r2SCAN+rVV10 gives intermetallic RbBaBi [P6_3/mmc] a net magnetic moment μ of 0.00 Bohr magnetons per atom.
r²SCAN predicts that the lanthanum ruthenium hydride La2RuH6 [Fm-3m] has a volume per atom of 11.8 A^3/atom.
r2SCAN+rVV10 predicts that V2O5 [C2] has a lowest optic-mode frequency ω_opt,min of -149 cm^-1 and a highest zone-centre phonon wavenumber with the longitudinal-optical (LO) correction of 1055 cm^-1.
r²SCAN gives intermetallic Ni3In2Ga [P-6m2] a volume per atom of 15.9 A^3/atom.
r²SCAN predicts that ThTe (thorium monotelluride) [Fm-3m] has a hyperbolic bandwidth of 0.00 eV, a chroma C* of 13, a CIELAB L* of 69, a redness (a*) of 12, a b* of 3 and a minimum principal-axis plasma energy ħω_p,min of 5.26 eV.
r²SCAN predicts that Li2N9Na [R-3c] has an enthalpy of formation of -0.14 eV/atom.
r2SCAN+rVV10 gives LiBrF2 [C2/m] an enthalpy of formation of -1.79 eV/atom.
r²SCAN gives B3CNb5 [Cmcm] a net magnetic moment μ of 0.00 Bohr magnetons per atom.